Calculated properties

Crystal & Space group & Case & Theory & Remark & Result & lab value \\
\hline
cubic NaCl(100)/monoclinic HfSe$_{3}$(001) heterojunction & - & - & r2SCAN+rVV10 with HSE06 band edges & - & band offset VBM(NaCl) − VBM(HfSe$_{3}$) -1.88 eV; band offset CBM(NaCl) − CBM(HfSe$_{3}$) 3.98 eV & - \\
tetragonal WO$_{3}$(001) covered by fcc Cu(100) & - & - & r2SCAN+rVV10 & - & minimum atom–atom distance between film and substrate 1.96 Å; dipole potential step across the interface -1.87 eV & - \\
WSe$_{2}$ monolayer/NbSe$_{2}$ & - & - & r2SCAN+rVV10 & - & energy per unit area to separate the interface into unrelaxed slabs 0.310 J m⁻²; interfacial separation d$_{int}$ 3.42 Å; contact work function 5.80 eV; vacuum-level shift ΔE$_{vac}$ upon sheet adsorption -0.473 eV & - \\
orthorhombic LaRh(010)/fluorite CaF$_{2}$(111) & - & - & r2SCAN+rVV10 with HSE06 band edges & this method failed a lab check: a barrier's change between two metals on one substrate & electron barrier height 1.85 eV; hole barrier height 7.64 eV & - \\
tetragonal Zr-Ru compound Zr$_{3}$Ru & P4/mmm & (102) surface plane & r2SCAN meta-GGA & - & surface energy 1.75 J m⁻² & - \\
bcc Nb(111) covered by cubic Ir(111) & - & - & r2SCAN+rVV10 & - & work of separation 4.96 J m⁻²; minimum atom–atom distance between film and substrate 2.50 Å; contact potential difference (CPD) 1.72 eV & - \\
Ta12Ni11B10 & P-6m2 & (11-20) surface, no spin & r2SCAN meta-GGA & - & work function Φ 4.45 eV & - \\
orthorhombic hafnium boride (HfB) & Cmcm & partner: GaN(10-10) & r2SCAN+rVV10 with HSE06's edges & - & n-type Schottky barrier height on GaN(10$\bar{1}$0) (r2SCAN+rVV10 with HSE06 band edges) 1.28 eV; p-type Schottky barrier height on GaN(10$\bar{1}$0) (r2SCAN+rVV10 with HSE06 band edges) 1.96 eV & - \\
PtSi contact on CdSe(0001) & - & - & r2SCAN with HSE06 band edges & this method failed a lab check: a barrier's change between two contacts on one III–V crystal; this method failed a lab check: a barrier's change between two nitrides or other such compounds on Si or Ge & electron barrier height 0.145 eV; hole barrier height 1.27 eV & - \\
orthorhombic Ta-V-Cr compound Ta$_{3}$V$_{2}$Cr$_{4}$ & Imma & - & DFT (PBEsol) & - & rigidity modulus 99 GPa; elastic modulus (E) 262 GPa & - \\
Fm-3m LaS(100) on Pm-3m ScAl3(100) & - & - & r2SCAN+rVV10 & - & work of separation 1.90 J m⁻²; minimum atom–atom distance between film and substrate 2.69 Å; contact potential difference (CPD) -1.64 eV & - \\
monoclinic Ga$_{2}$O$_{3}$(100) covered by trigonal Ag$_{2}$F(01$\bar{1}$1), coincidence cell 2 & - & - & r2SCAN+rVV10 & - & minimum atom–atom distance between film and substrate 1.95 Å; dipole potential step across the interface 0.0381 eV & - \\
P-3m1 MgI2(0001) on P-3m1 SrZn2As2(0001) & - & - & r2SCAN+rVV10 with HSE06 band edges & - & band offset VBM(MgI$_{2}$) − VBM(SrZn$_{2}$As$_{2}$) -2.96 eV; band offset CBM(MgI$_{2}$) − CBM(SrZn$_{2}$As$_{2}$) 0.0866 eV & - \\
rock-salt LiF(100)/chalcopyrite CuBS$_{2}$(110) heterojunction & - & - & r2SCAN+rVV10 with HSE06 band edges & - & band offset VBM(LiF) − VBM(CuBS$_{2}$) -3.17 eV; band offset CBM(LiF) − CBM(CuBS$_{2}$) 5.95 eV & - \\
fluorite CaF$_{2}$(111) covered by hexagonal Ru(0001) & - & - & r2SCAN+rVV10 & this method failed a lab check: work of separation & work of separation 0.583 J m⁻² & - \\
tetragonal beryllium hafnium fluoride (Be$_{2}$HfF$_{8}$) & P4/nnc & - & r2SCAN0 & - & calculated E$_{g}$ 10.42 eV & - \\
cubic CaTe(100)/cubic ZrO$_{2}$(111) heterojunction & - & - & r2SCAN+rVV10 with HSE06 band edges & - & band offset VBM(CaTe) − VBM(ZrO$_{2}$) 3.34 eV; band offset CBM(CaTe) − CBM(ZrO$_{2}$) 0.367 eV & - \\
hexagonal Ho(0001)/rock-salt MgO(100) & - & - & r2SCAN+rVV10 with HSE06 band edges & this method failed a lab check: a barrier's change between two metals on one substrate; 4f levels left out & electron barrier height 1.73 eV; hole barrier height 4.97 eV & - \\
Fm-3m Ag(110) on P42/n Ag4SiO4(111) & - & - & r2SCAN+rVV10 & - & minimum atom–atom distance between film and substrate 2.33 Å; dipole potential step across the interface -1.24 eV & - \\
P63/mmc Ti(10-10) on F-43m SiC(110) & - & - & r2SCAN+rVV10 with HSE06 band edges & this method failed a lab check: a barrier's change between two metals on one substrate & electron barrier height 0.404 eV; hole barrier height 1.82 eV & Ti on SiC (4H): Schottky barrier for holes = 1.94 eV (1.2e+16 carriers per cm³, 300 K, p-type, I-V); Ti on SiC (6H): Schottky barrier for electrons = 1.11 eV ((000-1) face, laterally homogeneous, extrapolated to n=1, I/V) \\
tetragonal LiTa$_{6}$C$_{6}$F$_{2}$ & P$\bar{4}$m2 & - & r2SCAN meta-GGA & - & ΔE$_{f}$ -1.20 eV atom⁻¹ & - \\
hexagonal MoTe$_{2}$(0001) covered by cubic KCl(100) & - & - & r2SCAN+rVV10 & - & work of separation 0.232 J m⁻²; minimum atom–atom distance between film and substrate 3.80 Å; dipole potential step across the interface -0.236 eV & - \\
cubic ZnS(110)/spinel MgSc$_{2}$S$_{4}$(110) heterojunction & - & - & r2SCAN+rVV10 with HSE06 band edges & - & band offset VBM(ZnS) − VBM(MgSc$_{2}$S$_{4}$) 0.466 eV; band offset CBM(ZnS) − CBM(MgSc$_{2}$S$_{4}$) 1.26 eV & - \\
cubic BeS(111)A covered by orthorhombic Ca$_{3}$SiO(110), coincidence cell 3 & - & - & r2SCAN+rVV10 & - & work of separation 0.972 J m⁻²; minimum atom–atom distance between film and substrate 2.17 Å; dipole potential step across the interface -0.523 eV & - \\